DFT results

tetragonal rubidium potassium manganese fluoride (RbKMnF₄) (I4mm) (+3% biaxial strain in (100), no Poisson relaxation) was studied in SevenNet-0+D3(BJ) (machine-learned potential), where its energy relative to the unstrained cell equals 8.456 meV/atom and its mean in-plane stress, positive in tension equals 2.326 GPa.
Within PET-OMAD-S (machine-learned potential), rhombohedral CdGeN₂ (R3m) (+2% (0001) biaxial strain) is found to have an energy relative to the unstrained cell of 6.564 meV/atom and a mean in-plane stress, positive in tension of 3.837 GPa.
orthorhombic Pd₃AuCu₄ intermetallic (Pmm2) (under uniaxial strain of -3% in the [001] direction, other dimensions fixed) was studied in PET-OMat-S (machine-learned potential), where its energy relative to the unstrained cell equals 10.39 meV/atom and its uniaxial stress, positive in tension equals -8.406 GPa.
Within BLYP+D3, orthorhombic cesium copper chloride (CsCuCl₃) (C222₁) (+1% (001) biaxial strain) is found to have an energy relative to the unstrained cell of 0.856 meV/atom and a mean in-plane stress, positive in tension of 0.465 GPa.
tetragonal barium titanium tin oxide (Ba₂TiSnO₆) (P4/mmm) (+2.4% axial strain in the [001] direction) was studied in DFT (r2SCAN), where its energy relative to the unstrained cell equals 5.587 meV/atom and its uniaxial stress, positive in tension equals 5.399 GPa.
Within DFT-PBEsol, CsSnI2Br perovskite (P4/mmm) (+1.5% uniaxial strain along [100]) is found to have an energy relative to the unstrained cell of 1.246 meV/atom and a uniaxial stress, positive in tension of 0.628 GPa.
Within GFN1-xTB (tight binding), monoclinic tin germanide (SnGe₁₃) (Cm) (-3% (010) biaxial strain) is found to have an energy relative to the unstrained cell of 14.72 meV/atom and a mean in-plane stress, positive in tension of -2.980 GPa.
Within PET-OMat-S (machine-learned potential), hexagonal barium strontium chloride (BaSr₂Cl₆) (P-6) (-4.5% (0001) biaxial strain) is found to have an energy relative to the unstrained cell of 24.70 meV/atom and a mean in-plane stress, positive in tension of -3.405 GPa.
rhombohedral CuRh₂N₂Cl₂ (R3m) (+2.25% biaxial strain in (11-20), no Poisson relaxation) was studied in PET-OMAD-S (machine-learned potential), where its energy relative to the unstrained cell equals 10.67 meV/atom and its mean in-plane stress, positive in tension equals 4.931 GPa.
Within PET-MAD-S 1.6+D3(BJ) (machine-learned potential), orthorhombic In₂GaP₂As (Imm2) (+1.5% (001) biaxial strain) is found to have an energy relative to the unstrained cell of 3.007 meV/atom and a mean in-plane stress, positive in tension of 1.296 GPa.
Within DFT-PBEsol, tetragonal ordered Hf₀.₂₅Zr₀.₅Ti₀.₂₅O₂ (I-4) (+1% axial strain in the [110] direction) is found to have an energy relative to the unstrained cell of -0.122 meV/atom and a uniaxial stress, positive in tension of -0.287 GPa.
Within DFT-PBEsol, trigonal Ga₂NAs (P3m1) (+1.2% (0001) biaxial strain) is found to have an energy relative to the unstrained cell of 2.739 meV/atom and a mean in-plane stress, positive in tension of 2.199 GPa.
Within DFT-PBEsol, hexagonal LaBr₃ (+2.4% (0001) biaxial strain) is found to have an energy relative to the unstrained cell of 3.098 meV/atom and a mean in-plane stress, positive in tension of 0.693 GPa.
ZrSi3O8 (Fmm2) (+3% biaxial strain in the (100) plane, other dimensions held) was studied in DFT (r2SCAN), where its energy relative to the unstrained cell equals 24.68 meV/atom and its mean in-plane stress, positive in tension equals 6.471 GPa.
orthorhombic ordered YSc₀.₅In₀.₅N₂ (Pmmm) (applied [100]–[010] shear of +2.25%) was studied in PET-MAD-S 1.6 (machine-learned potential), where its energy relative to the unstrained cell equals 2.678 meV/atom and its shear stress equals 2.851 GPa.
rhombohedral ordered CoGe₀.₂₅Si₀.₇₅ (R3) (-1.5% (0001) biaxial strain) was studied in PET-OMAD-S (machine-learned potential), where its energy relative to the unstrained cell equals 6.091 meV/atom and its mean in-plane stress, positive in tension equals -6.141 GPa.
monoclinic SnSi₂O₆ (C2) (applied [001]–[010] shear of +5.4%) was studied in DFT-PBEsol, where its energy relative to the unstrained cell equals 2.845 meV/atom and its shear stress equals 1.228 GPa.
tetragonal strontium zirconium tin oxide (Sr₂ZrSnO₆) (P4/m) (+1% (110) biaxial strain) was studied in rigid-ion Morse (force field), where its energy relative to the unstrained cell equals 3.131 meV/atom and its mean in-plane stress, positive in tension equals 3.560 GPa.
Within PET-MAD-S 1.6 (machine-learned potential), trigonal ordered Mg₀.₅Cd₀.₅Te (P3m1) (-0.75% (0001) biaxial strain) is found to have an energy relative to the unstrained cell of 0.824 meV/atom and a mean in-plane stress, positive in tension of -0.500 GPa.
Within PET-OMat-S (machine-learned potential), monoclinic NiFe intermetallic (C2/m) (-1.5% (100) biaxial strain) is found to have an energy relative to the unstrained cell of 6.020 meV/atom and a mean in-plane stress, positive in tension of -5.865 GPa.
HfSSe (R3m) (+2.4% uniaxial strain along [1-100], other dimensions held) was studied in PET-OMat-S+D3(BJ) (machine-learned potential), where its energy relative to the unstrained cell equals 4.797 meV/atom and its uniaxial stress, positive in tension equals 2.829 GPa.
Within DFT-PBEsol, TaW3Ag (Cm) (-2% uniaxial strain along [001]) is found to have an energy relative to the unstrained cell of 7.980 meV/atom and a uniaxial stress, positive in tension of -7.926 GPa.
Within GFN1-xTB (tight binding), α-Sn (-0.8% axial strain in the [001] direction) is found to have an energy relative to the unstrained cell of 0.239 meV/atom and a uniaxial stress, positive in tension of -0.267 GPa.
orthorhombic magnesium iron chromium oxide (MgFeCr₄O₈) (Imm2) (+1.5% axial strain in the [100] direction) was studied in SevenNet-0 (machine-learned potential) (remark: doubtful), where its energy relative to the unstrained cell equals 0.794 meV/atom and its uniaxial stress, positive in tension equals 1.593 GPa.
Within DFT (LDA), orthorhombic ordered Zr₀.₅Ti₀.₅Sn (Pmn2₁) (-2.25% (010) biaxial strain) is found to have an energy relative to the unstrained cell of 7.737 meV/atom and a mean in-plane stress, positive in tension of -2.583 GPa.
Hf2ZrNbO8 (Pmm2) (+2.4% biaxial strain in the (010) plane) was studied in MACE-MPA-0 (machine-learned potential), where its energy relative to the unstrained cell equals 9.673 meV/atom and its mean in-plane stress, positive in tension equals 5.264 GPa.
tetragonal ordered Mg₀.₅Zn₀.₅O (I-42d) (-0.5% (100) biaxial strain) was studied in PBE+D3, where its energy relative to the unstrained cell equals 0.124 meV/atom and its mean in-plane stress, positive in tension equals -0.387 GPa.
Within SevenNet-l3i5 (machine-learned potential), hexagonal CaCdGeP₂ (P6₃mc) (+1% axial strain in the [11-20] direction) is found to have an energy relative to the unstrained cell of 0.320 meV/atom and a uniaxial stress, positive in tension of 0.444 GPa.
hexagonal GeSb₄Te₇ (P-3m1) (+2% biaxial strain in (0001), no Poisson relaxation) was studied in rVV10 (remark: doubtful), where its energy relative to the unstrained cell equals 7.416 meV/atom.
rhombohedral ruthenium iron carbide (RuFe₃C₄) (R3) (-2.25% (11-20) biaxial strain) was studied in DFT (LDA), where its energy relative to the unstrained cell equals 13.78 meV/atom and its mean in-plane stress, positive in tension equals -11.98 GPa.
Within DFT-PBE, a two-dimensional crystal of gallium sulfide (GaS) (ΔL/L_0 = +6% along the in-plane direction orthogonal to a shortest lattice vector, other dimensions clamped) is found to have an energy relative to the unstrained cell of 22.93 meV/atom and a uniaxial stress, positive in tension of 4.192 N/m.
Within r2SCAN+D4, monoclinic CuGaSiO₄ (Cc) (+1% biaxial strain in (001), no Poisson relaxation) is found to have an energy relative to the unstrained cell of 1.765 meV/atom and a mean in-plane stress, positive in tension of 2.444 GPa.